First-principles data

MACE-MPA-0 (machine-learned potential) predicts that CoCu3NiPt [P3m1] (1/1 superlattice) has a C44 of 50.98 GPa, a maximum zone-centre vibrational frequency of the computational cell of 251.3 cm^-1, a Poisson's ratio (Hill) of 0.330, a speed of sound (longitudinal, polycrystalline) of 4.749 km s⁻¹, a polycrystalline transverse sound velocity of 2.392 km s⁻¹ and a Debye temperature derived from elastic moduli of 344.1 K. DFT-PBEsol gives FeSb2Zn [P-3m1] a calculated band gap E_g of 0.00 eV. PET-OMat-S (machine-learned potential) gives Hf2TaNbC2N2 [R3m] (1 + 1 superlattice) a formation energy of -1.15 eV/atom. PBE+D3(BJ) gives a 2D form of InN2P a D(E) averaged from about 0.2 eV below to about 0.2 eV above E_F of 0.221 states/eV per atom. DFT-PBEsol predicts that ordered Mg0.5Zn0.5S [P3m1] has a mass per unit volume of 3.060 g cm⁻³, a mean NN distance of 2.352 Å, a cell parameter a of 3.891 Å, a c of 6.364 Å and a mean nearest-neighbour (NN) distance of magnesium for a coordination number of 4 of 2.417 Å. DFT-PBEsol gives AgGaSeTe [P3m1] a calculated band gap E_g of 0.00 eV. LAK predicts that Sn2S2SeTe [Pm] has a calculated band gap E_g of 0.00 eV. PET-OMat-S (machine-learned potential) predicts that In2GaAlSb4 [Pm] has a formation energy of -0.11 eV/atom. LAK predicts that LiMg [P-3m1] (4 + 4 superlattice) has a cell volume per atom of 21.6 Å3/atom. PET-OMat-S (machine-learned potential) predicts that CoNi2PdPt [Pm] (1/1 superlattice) has a formation energy of 0.02 eV/atom. DFT (LDA) gives a 2D form of Bi2GeTe4 (remark: doubtful) a conduction band minimum below the vacuum level of 4.36 eV. PET-OMAD-S (machine-learned potential) gives ordered ScVAl0.5Ga0.5As [P21] (2/2 superlattice) a Voigt–Reuss–Hill shear modulus of 51.53 GPa and a VRH Young's modulus of 134.3 GPa.